Calculated properties

## La16IrSi11 (P-4), (001) surface
r²SCAN results
specific surface energy: 1.00 J m⁻²

## double perovskite La2ZnTiO6
NEVPT2 results
Ni²⁺ ³T_2 absorption band energy: 1.069 eV
Ni²⁺ ³T_1(F) absorption band energy: 1.81 eV
Ni²⁺ ³A_2 → ³T_1(P) transition energy: 3.39 eV

## double perovskite Ba2YBiO6 (Fm-3m)
HSE results
calculated band-gap energy: 3.94 eV

## Ag2SiO3 (P212121)
G0W0@r²SCAN (with r²SCAN's spin-orbit coupling added) results
calculated E_g,dir − E_g (G0W0+SOC): 0.00 eV

## CdSc2S4 (Fd-3m)
r²SCAN results
enthalpy of formation: -1.83 eV per atom

## Li2AgIn2 (R-3m)
r²SCAN results
density: 6.25 g cm⁻³
E_compound − E_competing phases: 33 meV atom⁻¹
atomization energy per atom: 2.45 eV per atom
N(E_F): 0.22 per eV per atom

## SrRhSi2 (131) (Cmcm)
r²SCAN results
specific surface energy: 1.03 J m⁻²

## In3Sn (C2/m)
r²SCAN+rVV10 results
enthalpy of formation: 0.04 eV per atom

## Y3GaN2 (P63/mmc), (10-11) surface
r²SCAN results
specific surface energy: 1.26 J m⁻²

## CoAl24B7N32 (P1)
HSE results
calculated band-gap energy: 1.97 eV

## Sr6ZnHf(BO3)6 (R-3)
r²SCAN results
net spin moment: 0.00 Bohr magnetons per atom

## CaPr2Te4 (P2/m)
r²SCAN+rVV10 results
remark: 4f moments left out
net spin moment: 0.00 Bohr magnetons per atom

## FePt4 (121) (I4/m)
r²SCAN results
remark: on (121), S next to Fe and Pt, H to Pt
energy of dissociatively adsorbed H2S with adjacent fragments, using the r²SCAN functional: -1.53 eV

## HgGa2O4 (Fd-3m)
the study of doping limits (r²SCAN, against HSE06's band edges) results
E_C − E_F at the n-type doping limit: -0.448 eV
p-type Fermi-level pinning energy above the valence-band maximum: 2.40 eV

## Rb2TaNiSe4 (100) (C2/c)
r²SCAN+rVV10 results
specific surface energy: 0.23 J m⁻²

## CaScBi (I4/mmm)
r²SCAN+rVV10 results
shear modulus: 32 GPa
Young's modulus of elasticity: 78 GPa

## Ac4Ir6O19 (I23)
r²SCAN results
shear modulus: 67 GPa
Young's modulus of elasticity: 175 GPa

## Cu2NiSnO4 (C2/m)
r²SCAN results
average surface energy of the equilibrium crystal shape: 1.03 J m⁻²
percentage of total facet area from the dominant form in the equilibrium morphology: 49 %
flatness of the equilibrium crystal habit: 1.14
elongation ratio of the Wulff shape: 1.58
formation energy at a particle size of 5 nm: -1.057 eV per atom

## Ba8ZrNb19O36 (P4/mmm)
r²SCAN results
atomic volume: 13.4 Å^3/atom

## BaCdCl4 (P4/nbm)
r²SCAN+rVV10 results
atomic volume: 29.0 Å^3/atom

## Cs2Sr3Cl8 (C2/m), interstitial Ni
r²SCAN+rVV10 results
remark: for that concentration alone
interstitial nickel binding energy: -2.86 eV

## Y3ScO6 (Ia-3)
a search for surface states (r²SCAN) results
calculated portion of the bandgap spanned by surface states: 0.64 eV
calculated energy by which filled surface states extend into the bandgap: 0.45 eV
calculated band gap narrowing due to unoccupied surface states: 0.19 eV

## MgAg12Zn6 (R-3)
r²SCAN results
shear modulus: 25 GPa
Young's modulus of elasticity: 69 GPa

## NaPd3Sn2 (P6mm)
r²SCAN results
net spin moment: 0.00 Bohr magnetons per atom

## Sr3SbBO3 (P63/mmc)
HSE results
calculated direct gap E_g^dir: 3.02 eV
density: 4.35 g cm⁻³
E_compound − E_competing phases: -54 meV atom⁻¹

## CaRh3B2 (30-31) (P6/mmm)
r²SCAN results
vacuum work function: 3.79 eV

## UAu2 (P6/mmm)
r²SCAN results
calculated band-gap energy: 0.00 eV

## Fe2Pd5 (C2/c)
r²SCAN results
density: 10.61 g cm⁻³
E_compound − E_competing phases: 32 meV atom⁻¹
atomization energy per atom: 4.39 eV per atom
N(E_F): 0.62 per eV per atom

## ilmenite-type MnGeO3 (R-3)
r²SCAN+U results
density: 5.57 g cm⁻³
E_compound − E_competing phases: -11 meV atom⁻¹
measured: MnGeO3 (orthopyroxene (enstatite type), Pbca): density 4.777 g/cm³ (X-ray lattice constants)

## YHfAs2 (R-3m)
r²SCAN results
enthalpy of formation: -1.47 eV per atom

## ZnIn2SnP4 (103) (I-42m)
r²SCAN results
specific surface energy: 0.85 J m⁻²

## TaO (Pm-3m)
r²SCAN results
density: 13.17 g cm⁻³
E_compound − E_competing phases: 23 meV atom⁻¹
atomization energy per atom: 7.56 eV per atom
N(E_F): 0.27 per eV per atom